Experiment gives HgO (Pnma) a density of 11.14 g/cm³ (montroydite, orthorhombic) and a cohesive energy of 401.32 kJ/mol (298 K).
Q: What does r2SCAN+rVV10 give for montroydite (mercury oxide) (Pnma)?
A: The theoretical density is 11.23 g/cm³, the E_compound − E_competing phases is -414 meV/atom and the E_coh is 2.24 eV/atom.

Task: estimate the DFT-r2SCAN result for tetragonal Y₄Ge₂Sb (I4̄2d).
Answer: Fermi velocity 1.92 10⁵ m/s